A substitutional As impurity at the In site in zinc indium gallium oxide (ZnInGaO4) in R3m (ordered cell, q = +2, no phonon-electron scattering, n_def = 1e20 cm⁻³, isotropic average) was studied in r2SCAN + T-matrix and Boltzmann transport (remark: this method missed its lab check on dopants that give free carriers; the defect's scattering is probably a little low; the real, disordered material conducts heat much less well), where its lattice thermal conductivity at 300 K with a boundary scattering length of 20 nm equals 5.05 W/m·K, its lattice thermal conductivity at 300 K with a boundary scattering length of 100 nm equals 8.71 W/m·K and its lattice thermal conductivity at 300 K with a boundary scattering length of 1000 nm equals 14.8 W/m·K.
Within transition-state theory on ωB97M-V//r2SCAN+rVV10, trimethylindium adsorbed on a-Al2O3 (7.2 OH/nm²) (A = 1.11 nm² per cell) (remark: not checked against measurements; includes a surface proton's move; one patch of a glass that a learned potential made; the slab has a lower form) is found to have an Arrhenius activation energy of molecular desorption at 250 °C of 1.23 eV, a log10 of the molecular desorption rate constant in s⁻¹ at 150 °C of 3.4, a log10 of the molecular desorption rate constant in s⁻¹ at 250 °C of 6.2, a log10 of the molecular desorption rate constant in s⁻¹ at 350 °C of 8.1 and a log10 of the molecular desorption rate constant in s⁻¹ at 450 °C of 9.4.
gaseous SnH3(vinyl) (name: trihydrido(vinyl)tin) was studied in B2GP-PLYP-D3(BJ)//ωB97X-D3(BJ) (remark: not checked against measurements), where its vertical IE equals 10.16 eV and its AIE (cation rearranges) equals 7.69 eV.
Within transition-state theory on HSE06-D3(BJ)//r2SCAN+rVV10 with a ωB97M-V cluster correction, the etch step (*O)2SiF2 + CH3F(g) → (*O)SiF3 + *OCH3 (CH3F breaking the Si-O back bond; once the site has reacted with 1 HF) on amorphous SiO2 with 4.1 OH per nm² (at the Si that starts bonded to F at 1.57, F at 1.58, O at 1.60 and O at 1.61 Å, whose 1.61 Å bond breaks, 1.45 nm² cell) (remark: r2SCAN+rVV10 missed its lab check on barriers; one patch of a glass that a learned potential made; one site of one small amorphous model; the surface is metastable, as it has a lower form) is found to have a log10(r/s⁻¹) for barrier crossing per vacant site from the gas at 1 Torr and 25 °C of -34.1, a log10(r/s⁻¹) for barrier crossing per vacant site from the gas at 1 Torr and 250 °C of -18.7, a log10(r/s⁻¹) for barrier crossing per vacant site from the gas at 1 Torr and 600 °C of -10.3, a common logarithm of the rate coefficient in s⁻¹ for crossing the barrier from the adsorbed state at 25 °C of -29.4, a common logarithm of the rate coefficient in s⁻¹ for crossing the barrier from the adsorbed state at 250 °C of -11.9 and a common logarithm of the rate coefficient in s⁻¹ for crossing the barrier from the adsorbed state at 600 °C of -2.6.
Within r2SCAN+rVV10//rev-vdW-DF2, MoOI on the (111) surface of molybdenum (remark: the same calculation in rev-vdW-DF2 missed its lab check) is found to have a binding energy to the surface (negative if bound) of -7.44 eV and a ΔE_form (ref. Mo(s), HI(g), H2O(g), H2(g)) of -4.21 eV.
Within HSE06-D3(BJ)//r2SCAN+rVV10, the reaction 2 Sb (top layer) → Sb2(g) + a dimer vacancy (desorption of a group V dimer) at the two atoms of one dimer (bare Sb and bare Sb) on clean silicon (001) surface with a 2×1 reconstruction (A = 2.36 nm² per surface cell) (remark: not checked against measurements; a spin crossing wasn't calculated; its electronic state is in doubt; no saddle was found) is found to have a forward activation energy of 6.42 eV.
Within HSE06 on r2SCAN geometries, an O atom (bonded to 1 In and 2 Zn; to 2 In and 2 Zn without the defect; 2.84 Å from the defect) at an O vacancy holding one H (charge +1; as H on metal; the missing O was bonded to 1 In and 3 Zn; nearest metals Zn at 2.0 Å, Zn at 2.1 Å, Zn at 2.4 Å, In at 2.5 Å and In at 3.0 Å) in non-crystalline In–Ga–Zn oxide with [In]:[Ga]:[Zn] = 3:1:1 (remark: such values missed their lab check; a learned potential made the glass; the sign means little, as η is near 1) is found to have a ¹⁷O C_Q of -2.97 MHz.
Within r2SCAN+rVV10//rev-vdW-DF2, bulk solid Co3(CO)9Se (crystal of discrete molecules packed in P-1, 2 f.u. in the primitive cell) (remark: the same calculation in rev-vdW-DF2 missed its lab check on differences between like compounds) is found to have a sublimation energy excluding zero-point and thermal contributions of 115.0 kJ/mol and a sublimation enthalpy at 298 K, estimated as the static lattice energy magnitude minus 2RT of 110.0 kJ/mol.
Within r2SCAN meta-GGA, an O atom (bonded to 2 In and 1 Zn; 3.72 Å from the defect) at interstitial H (charge -1; as a hydroxyl; nearest metals Zn at 2.3 Å, Ga at 2.4 Å, In at 2.6 Å, In at 2.6 Å and In at 2.9 Å) in non-crystalline In–Ga–Zn oxide with [In]:[Ga]:[Zn] = 10:1:1 (remark: not checked against measurements; a learned potential made the glass; it may ionize in a larger cell; metals trap two of the electrons, and in HSE06 such forms are almost never as stable as charge +1; includes a lasting rearrangement of the glass; without the cell's charged background, about 0.2 eV higher per unit of positive charge; with the core hole its sign may differ) is found to have an initial-state chemical shift of the O 1s binding energy from its mean in the defect-free film of -0.58 eV and an initial-state chemical shift of the O 1s XPS binding energy from the same atom's defect-free value of 0.11 eV.
Within optB88-vdW//rev-vdW-DF2, the bond scission of adsorbed CH3C(C)CHC(C)CH3 that gives CH3C(C)CHC(C)CH2* and H* on ruthenium (0001) (remark: not checked against measurements) is found to have a ΔEr (each adsorbed species calculated separately) of 0.22 eV.
The etch step (*O)2(*SiH)SiF + HF(g) + H2O(g) → (*O)2SiF2 + *SiH2 + H2O(g) (HF breaking the Si-Si dimer bond, with H2O as the proton's relay; O inserted in two of its back bonds) on dimer-reconstructed Si(100)-(2×1) surface with each dimer atom capped by one H (surface area of 1.18 nm² per cell) was studied in r2SCAN+rVV10 (remark: this method missed its lab check on barriers), where its E(TS) − E(adsorbed state) equals 1.20 eV, its apparent activation barrier relative to the separated reactants equals 0.32 eV and its transition-state energy relative to the adsorbed products equals 2.55 eV.
Within binary-encounter-Bethe (BEB) theory on Hartree-Fock orbitals with an ωB97M-V threshold, gaseous WEtCl5 (name: pentachloro(ethyl)tungsten) (remark: not checked against measurements; Hartree-Fock's electronic state may differ from DFT's) is found to have a k_ion (Maxwellian electrons, kBT = 2 eV) of 3.5e-16 m³/s, a k_ion (Maxwellian electrons, kBT = 3 eV) of 3.5e-15 m³/s, a k_ion (Maxwellian electrons, kBT = 5 eV) of 2.7e-14 m³/s and a k_ion (Maxwellian electrons, kBT = 10 eV) of 1.6e-13 m³/s.
t-phase ZrO2 (space group P42/nmc) with 3.12 cation% Gd and 3.12 cation% Ta (stress-free, Zr30GdTaO64 SQS supercell, one configuration) was studied in r2SCAN+rVV10, where its Q_Bader(Gd), mean equals 2.22 e, its Q_Bader(Zr), mean equals 2.70 e, its Q_Bader(Ta), mean equals 3.00 e and its Q_Bader(O), mean equals -1.35 e.
A nitrogen–gallium divacancy in gallium nitride (GaN) (charge +3, spin 3/2, about Cs symmetry, nucleus: Ga with 4 N at 1.94 to 1.95 Å, 3.51 Å from the atom with the most spin, mean of 2 alike) was studied in PBEsol on HSE06 geometries (remark: a state with opposed spins is lower; the ground state is unsure), where its N↑ − N↓ in the atom's Voronoi cell equals -0.001 electrons.
Within r2SCAN+rVV10, SiH3(NMe2) adsorbed on bare β-Ga2O3(010) (coverage 0.73 per nm², reacted: split into SiC2H8N (on Ga and O) and H (on Ga), 1 Si-H bond opened) (remark: not checked against measurements; the surface is metastable, as it has a lower form; other products may be lower) is found to have an energy of reactive adsorption from the gas phase, negative for exothermic adsorption of -3.80 eV.
Within r2SCAN on HSE06 geometries, a defect pair of a substitutional N impurity at the O site and a substitutional Al impurity at the Hf site in monoclinic HfO2 in P21/c (charge -1, spin 1/2, on the O site with 3 Hf at a mean 2.08 Å, about C1 symmetry, nucleus: O with 3 Hf at 2.03 to 2.14 Å, 2.95 Å from the atom with the most spin) (remark: this charge is never the stable one; in a test radical the isotropic part was over 25% off the all-electron value) is found to have a ¹⁷O Fermi contact term of -6.67 MHz and an A_dip(¹⁷O) (A∥ = A_iso + 2A_dip) of -4.08 MHz.
The reaction O-H* + HfCl4 → O-HfCl3* + HCl (first ligand exchange) on hydroxylated rutile SnO2 (110) surface with terminal and bridging OH densities of 4.7 and 4.7 nm⁻² respectively (A = 1.29 nm² per surface cell) was studied in rev-vdW-DF2//r2SCAN+rVV10 (remark: r2SCAN+rVV10 missed its lab check on barriers; a higher saddle may lie on the way; a more strongly bound state lies off this path; sensitive to the slab's thickness), where its barrier height referenced to the adsorbed state equals 0.61 eV and its overall energy barrier including desorption (largest rise from any state to a later one) equals 0.80 eV.
cyclo[CCHCH2CHCHCHCH2CH]* + O* → cyclo[CCCH2CHCHCHCH2CH]* + OH* on Rh(111) was studied in optB88-vdW//rev-vdW-DF2 (remark: the same calculation in rev-vdW-DF2 missed its lab check), where its ΔE‡ from the separately adsorbed reactants equals 1.35 eV.
the reaction Mo((CH3)3CN)2(N(CH3)2)2* → Mo((CH3)3CN)(N(CH3)2)2* + (CH3)3CN* on Mo/N-terminated β-Mo2N(001) was studied in rev-vdW-DF2 (remark: this method puts whole depositions too far uphill), where its ΔEr (each adsorbed species calculated separately) equals -0.11 eV.
Within rev-vdW-DF2//r2SCAN+rVV10, hexanethiol adsorbed on bare tungsten(110) (A = 1.13 nm² per cell) (remark: this method missed its lab check on desorption) is found to have a ΔE_ads for the molecularly adsorbed state (negative = stable) of -2.02 eV.
Within r2SCAN meta-GGA, monoclinic (P21/c) ZrO2 with Ga on 6.25% of the cation sites and compensating vacancies on 1.56% of the O sites (clamped to the polar phase's (001) plane at -3% biaxial strain, in its own lowest orientation, one quasi-random Zr30Ga2O63 cell) (remark: not checked against measurements) is found to have a minimum pseudocubic lattice parameter of 4.910 Å, a second-longest pseudocubic lattice parameter of 5.122 Å and a longest edge of the pseudocubic cell of 5.447 Å.
Li3In2 intermetallic in R-3m (r2SCAN-relaxed structure) was studied in HSE06 + Boltzmann transport with a constant mean free path (remark: the same calculation in r2SCAN missed its lab check), where its 295 K ordinary Hall coeff. (low field, B along a, − for electrons, + for holes) equals 2.59 ×10⁻¹⁰ m³/C, its low-field ordinary RH (295 K, H ∥ c) equals 5.65 ×10⁻¹⁰ m³/C and its ordinary RH at 295 K (low-field limit, directional average, negative if electron-like) equals 3.61 ×10⁻¹⁰ m³/C.
the isolated neutral Cr–Se diatomic system (lowest state found, referenced to the free atoms) was studied in scalar-relativistic Hartree-Fock (remark: not checked against measurements), where its interatomic potential at 0.25 Å equals 8650.8 eV, its interatomic potential at 0.3 Å equals 5646.6 eV, its interatomic potential at 0.35 Å equals 3909.5 eV, its interatomic potential at 0.4 Å equals 2666.3 eV, its interatomic potential at 0.45 Å equals 1855.0 eV and its interatomic potential at 0.5 Å equals 1332.0 eV.
Within binary-encounter-Bethe (BEB) theory on Hartree-Fock orbitals with an ωB97M-V threshold, gaseous BF3(PMe3) (name: trifluoro(trimethylphosphine)boron) (remark: not checked against measurements) is found to have a k_ion (Maxwellian electrons, kBT = 2 eV) of 1.3e-16 m³/s, a k_ion (Maxwellian electrons, kBT = 3 eV) of 1.3e-15 m³/s, a k_ion (Maxwellian electrons, kBT = 5 eV) of 1.1e-14 m³/s and a k_ion (Maxwellian electrons, kBT = 10 eV) of 7.6e-14 m³/s.